First-principles data

1. amorphous InGaZnO4, Zn atom (bonded to 5 O; 3.70 Å from the defect) at an O vacancy holding one H (charge +1; as H on metal; the missing O was bonded to 3 In and 1 Ga; nearest metals In at 2.1 Å, In at 2.2 Å, Ga at 2.3 Å, In at 2.3 Å and Ga at 3.3 Å): HSE06 on r2SCAN geometries (remark: such values missed their lab check; a learned potential made the glass) ⁶⁷Zn quadrupole coupling C_Q (eQV_zz/h) -8.9 MHz